cubic MgAg(110) on a tetragonal TiAl(101) substrate was studied in r2SCAN+rVV10, where its interface separation energy equals 2.29 J/m2, its shortest nearest-neighbor distance across the interface equals 2.55 Å and its work function difference (film minus the substrate) equals -0.22 eV.

Within r2SCAN with HSE06 band edges, Ti3In on amorphous HfO2 (remark: a learned potential made the glass; doubtful) is found to have a p-type SBH of 4.211 eV.

hexagonal C(0001) on an orthorhombic FeP2(010) substrate was studied in r2SCAN+rVV10 (remark: this method failed a lab check: work of separation), where its interface separation energy equals 0.35 J/m2.

the YSb/Ge(111) metal-semiconductor junction was studied in r2SCAN with HSE06 band edges (remark: this method failed its lab check), where its n-type SBH equals 0.62 eV and its p-type SBH equals 0.04 eV.

the VP4/InAlAs2(001) metal-semiconductor junction was studied in r2SCAN with HSE06 band edges (remark: this method failed its lab check), where its n-type SBH equals 0.62 eV and its p-type SBH equals 0.74 eV.

P213 PtAl(110) on Cmcm Y3Ge4(001) was studied in r2SCAN+rVV10, where its interface separation energy equals 2.54 J/m2, its shortest nearest-neighbor distance across the interface equals 2.43 Å and its work function difference (film minus the substrate) equals 1.95 eV.

CoAl(110) in contact with baddeleyite-structured ZrO2(001) was studied in r2SCAN+rVV10, where its interlayer distance at the interface equals 1.31 Å.

monoclinic MoO2(010) on a rhombohedral MoS2(0001) substrate was studied in r2SCAN+rVV10, where its shortest nearest-neighbor distance across the interface equals 3.03 Å and its potential step due to the interface dipole equals 1.28 eV.

Within r2SCAN+rVV10 with HSE06 band edges, Au(001) in contact with β-silicon nitride-structured Si3N4(0001) is found to have an n-type SBH of 4.12 eV.

Within r2SCAN+rVV10, orthorhombic Nb5B6(010) on a rhombohedral La2GeI2(0001) substrate (remark: this method failed a lab check: work of separation) is found to have an interface separation energy of 0.97 J/m2.

Within r2SCAN+rVV10, hexagonal TaSi2(0001) on a tetragonal InGaAs2(100) [zincblende (110)] substrate (remark: this method failed a lab check: work of separation) is found to have an interface separation energy of 1.59 J/m2.

Within r²SCAN, the MgEr/β-Ga2O3(001) metal-semiconductor junction is found to have an interface energy of -4.99 J/m2.

Ge/GaPSb (25% Sb), coherently strained to (110)-oriented Ge was studied in HSE06 + spin-orbit coupling (remark: this method failed a lab check: barrier for electrons), where its conduction band offset Ec(second layer) − Ec(first layer) equals 0.300 eV.

the CaSi/Si(100) metal-semiconductor junction, with segregated In was studied in r2SCAN with HSE06 band edges (remark: this method failed its lab check), where its n-type SBH equals 0.56 eV and its p-type SBH equals 0.56 eV.

Within r²SCAN, Al_Si at the NiSi(101)/Si(111) interface (at a coverage of 1.95 × 10¹⁴ atoms cm⁻²) (remark: an idealized interface; this method failed its lab check) is found to have an impurity energy at the interface relative to the Si interior of -1.53 eV, a segregation energy from bulk NiSi of -0.31 eV, a partitioning energy (bulk NiSi minus bulk Si) of -1.22 eV and a change in n-type Schottky barrier height (doped − undoped) of 0.02 eV.

tetragonal CoPt(001) on a tetragonal Ba2CaWO6(110) substrate was studied in r2SCAN+rVV10 (remark: this method failed a lab check: work of separation), where its interface separation energy equals 1.72 J/m2.

Within r2SCAN with HSE06 band edges, the ZrZn2/F-terminated diamond(100) metal-semiconductor junction (remark: this method failed its lab check) is found to have an n-type SBH of 0.56 eV and a p-type SBH of 4.74 eV.

amorphous Zr0.9Dy0.1O1.95 deposited on 4H-SiC was studied in r2SCAN with hybrid band edges (remark: a learned potential made the glass; this method failed a lab check: barrier for electrons; 4f levels left out), where its conduction band offset Ec(insulator) − Ec(semiconductor) equals 0.326 eV.

Within r2SCAN+rVV10, WC-type MoP(0001) on a tetragonal CdAs2(110) substrate (remark: this method failed a lab check: work of separation) is found to have an interface separation energy of 3.64 J/m2.

Sn(100) in contact with β-silicon nitride-structured Si3N4(0001) was studied in r2SCAN+rVV10 (remark: this method failed its lab check), where its work of interfacial separation per unit area equals 0.82 J/m2, its work of adhesion (limited to the metal's work of cohesion) equals 0.82 J/m2 and its contact angle (CA) equals 68 °.

an arsenene/Sb2Te3 heterobilayer was studied in HSE06 with r2SCAN's spin-orbit shift, where its computed bandgap of the bottom layer equals 0.718 eV and its computed bandgap of the top layer equals 2.117 eV.

R3m BaTiO3(11-20) on Fm-3m PbTe(110) was studied in r2SCAN+rVV10, where its interface separation energy equals 0.60 J/m2, its shortest nearest-neighbor distance across the interface equals 2.39 Å and its potential step due to the interface dipole equals -0.40 eV.

Hf(0001) in contact with ThO2(111) was studied in r2SCAN+rVV10 (remark: this method failed a lab check: a work of adhesion's change between two substrates), where its work of interfacial separation per unit area equals 1.56 J/m2, its work of adhesion (limited to the metal's work of cohesion) equals 1.56 J/m2 and its contact angle (CA) equals 106 °.

Within r2SCAN+rVV10, cubic GeTe(100) on an orthorhombic Zn2SnO4(001) [spinel (100)] substrate is found to have an interface separation energy of 1.26 J/m2, a shortest nearest-neighbor distance across the interface of 1.84 Å and a potential step due to the interface dipole of 0.19 eV.

Within r²SCAN, crystalline Mo3Ti on amorphous Al2O3 with 2 O/nm² between them (remark: a learned potential made the glass; this method failed its lab check) is found to have an effective metal work function of 4.263 eV.

Within r2SCAN+rVV10, cubic BP(110) on a cubic BeSe(110) substrate is found to have an interface separation energy of 0.59 J/m2, a shortest nearest-neighbor distance across the interface of 1.97 Å and a potential step due to the interface dipole of 0.53 eV.

Within r2SCAN+rVV10, Fm-3m Co(110) on Fddd SrN6(011) (remark: this method failed a lab check: work of separation) is found to have an interface separation energy of 1.06 J/m2.

ZnSSe (87.5% Se)/AlAsP (62.5% P), coherently strained to (110)-oriented Zn0.3125Mg0.6875S was studied in HSE06 + spin-orbit coupling (remark: this method failed a lab check: barrier for electrons), where its conduction band offset Ec(second layer) − Ec(first layer) equals -0.110 eV.

Within r2SCAN+rVV10, Al(111) in contact with MgB2(10−11) is found to have a work of interfacial separation per unit area of 2.09 J/m2, a work of adhesion (limited to the metal's work of cohesion) of 2.06 J/m2, a contact angle (CA) of 0 ° and an interlayer distance at the interface of 1.86 Å.

Within r2SCAN+rVV10, hexagonal Pt2Si3(10-10) on an oP10-CrB4(101) substrate is found to have an interface separation energy of 2.60 J/m2, a shortest nearest-neighbor distance across the interface of 2.09 Å and a work function difference (film minus the substrate) of -0.39 eV.

Within r2SCAN+rVV10, P4/mmm MnAl(001) on P-4m2 HgCdTe2(001) [zincblende (100)] is found to have a shortest nearest-neighbor distance across the interface of 2.64 Å and a potential step due to the interface dipole of -0.45 eV.

Within r2SCAN with HSE06 band edges, a crystalline NiW electrode on amorphous ZrO2, with 2 O/nm² at the interface (remark: a learned potential made the glass; doubtful) is found to have a p-type SBH of 3.609 eV.